First-principles data

When ThB2O5 (space group P2_1/c) is calculated with r2SCAN meta-GGA, the compression modulus is 203 GPa.
When Li3Ag14IBr18 (space group Cm) is calculated with DD-RSH-CAM with spin-orbit coupling, the computed energy by which the lowest direct gap exceeds the band gap with the DD-RSH-CAM functional is 0.01 eV.
When TiMo2In2C2 (space group P6_3/mmc) is calculated with r2SCAN meta-GGA, the V/N is 14 A^3/atom.
When CuNbS3 (space group Pnma) is calculated with r2SCAN meta-GGA, the V/N is 21 A^3/atom.